| Compound | Space group | Method | B_0 [GPa] |
|---|---|---|---|
| KIBr2 | R-3m | SevenNet-0 (machine-learned potential) | 5 |